Calculated properties

With r2SCAN+rVV10 with HSE06 band edges, we obtain for the interface between Re (0001) and fluorite-structured BaF<sub>2</sub> (111) an electron Schottky barrier of 3.04 eV.
Calculations on LaRu<sub>2</sub> (110) on a ScPdSb (110) substrate with r2SCAN+rVV10 yield a closest atomic contact across the interface of 2.47 Å and an interface dipole (ID) of -0.41 eV.
Calculations on I4/mmm MoSi2(001) on R3m InGaZnO4(11-20) with r2SCAN+rVV10 yield a closest atomic contact across the interface of 1.70 Å and an interface dipole (ID) of 0.71 eV.
Calculations on WGe<sub>2</sub> deposited on Cd<sub>2</sub>SeTe (110) with r2SCAN with HSE06 band edges (remark: this method failed a lab check: a barrier's change between two contacts on one III–V crystal; this method failed a lab check: a barrier's change between two nitrides or other such compounds on Si or Ge) yield an electron Schottky barrier of 0.07 eV and a hole Schottky barrier of 1.03 eV.
With r2SCAN+rVV10, we obtain for a-Si<sub>3</sub>N<sub>2</sub>O<sub>3</sub> on a Si (001) substrate, slab 2 of 3 (remark: an idealized interface; not checked against measurements) a relaxed-ion inverse interface capacitance of 7.3 m²/F and a relaxed-ion equivalent oxide thickness change ΔEOT of 2.5 Å.
Calculations on CoSi deposited on 6H-SiC (000-1) with r2SCAN with HSE06 band edges (remark: this method failed its lab check) yield an electron Schottky barrier of 1.06 eV and a hole Schottky barrier of 1.85 eV. Measurements on CoSi on SiC (α) find a Schottky barrier for electrons of 1.05 eV (n-type, polycrystalline silicide contact).
With r2SCAN with HSE06 band edges, we obtain for K deposited on ZnSe (001) (remark: this method failed a lab check: a barrier's change between two contacts on one III–V crystal; this method failed a lab check: a barrier's change between two nitrides or other such compounds on Si or Ge) an electron Schottky barrier of 1.67 eV and a hole Schottky barrier of 0.62 eV.
Calculations on tetragonal MoO<sub>2</sub> (001) on a TiN (100) substrate with r2SCAN+rVV10 yield a work per unit area to separate the interface into two free surfaces of 2.05 J/m^2, a closest atomic contact across the interface of 1.93 Å and a contact potential difference (CPD) of 1.37 eV.